Simulation summary

Crystal; Symmetry; System; Theory; Mean distance from O to 2 Ge neighbours (for the defect's O, 64-site cell, one k-point) [Å]; Bond length F-Ge (the shortest at the defect, 64-site cell, one k-point) [Å]
diamond-cubic Ge; Fd-3m; interstitial F next to interstitial O, at the measured lattice, charge +1, Cs symmetry; HSE06; 1.782; 1.876